compound, system, functional, remark, ⁷¹Ga QCC (C_Q) [MHz], ηQ
"a-InGaZnO4 (low density, 5.53 g/cc)", "Ga atom (bonded to 3 O and 1 H; to 4 O without the defect; 1.67 Å from the defect) at an O vacancy holding one H (charge +1; as H on metal; the missing O was bonded to 1 Ga and 2 Zn; nearest metals Ga at 1.7 Å, Zn at 2.0 Å, Ga at 3.0 Å, Zn at 3.1 Å and Ga at 3.7 Å)", r²SCAN, "such values missed their lab check; a learned potential made the glass; the sign means little, as η is near 1", 14.5, 0.90
amorphous Ga2O3, "Ga atom (bonded to 6 O at 1.90 to 2.14 Å), no defects, quench #4", r²SCAN, such values missed their lab check; a learned potential made the glass, -15.2, 0.74